Computed values

| compound | symmetry | functional | result |
|---|---|---|---|
| monoclinic Rb3Nd2YO6 | C2/m | r²SCAN shifted to the HSE06 gap | refractive index at 589 nm normal to the ab plane 1.82; refractive index along the a axis at 589 nm 1.90; real part of the refractive index for E ∥ b at 589 nm 1.90 |
| rhombohedral Rb2KMg3H9 | R-3m | r²SCAN shifted to the HSE06 gap | ordinary refractive index at 589 nm 1.76; index of refraction along c at a wavelength of 589 nm 1.79 |
| rhombohedral K3Li3MgBr8 | R-3m | r²SCAN+rVV10 shifted to the HSE06 gap | ordinary refractive index at 589 nm 1.74; index of refraction along c at a wavelength of 589 nm 1.75 |
| monoclinic Cs2Ac2NpSe6 | C2/m | r²SCAN+rVV10 shifted to the HSE06 gap | refractive index at 589 nm normal to the ab plane 2.13; refractive index at 589 nm in a direction 3° from the a axis 2.30; refractive index at 589 nm in a direction 3° from the b axis 2.31 |
| tetragonal TiSn2O4 | P42/mbc | r²SCAN shifted to the HSE06 gap | ordinary refractive index at 589 nm 2.68; index of refraction along c at a wavelength of 589 nm 2.71 |
| monoclinic La2YIn3Te6 | C2/m | r²SCAN+rVV10 shifted to the HSE06 gap | refractive index along the a axis at 589 nm 3.72; real part of the refractive index for E ∥ b at 589 nm 3.73; refractive index at 589 nm normal to the ab plane 4.00 |
| monoclinic MnV4S8 | C2/m | r²SCAN shifted to the HSE06 gap | refractive index at 589 nm in a direction 19° from the a axis 3.09; real part of the refractive index for E ∥ b at 589 nm 3.63; principal refractive index at 589 nm (axis inclined 25° to c) 3.98 |
| CoGeIrO6 | P-31c | r²SCAN+U shifted to the HSE06 gap | ordinary refractive index at 589 nm 3.53; index of refraction along c at a wavelength of 589 nm 3.59 |